Simulation summary

r2SCAN gives Ti solute at the Σ5(310)[001] STGB in fcc Cu (substituting for Cu 3.3 Å from the boundary plane, one solute atom per 0.81 nm²) (remark: this method missed its lab check) a segregation energy from a substitutional site in bulk Cu (negative if bound) of -0.03 eV.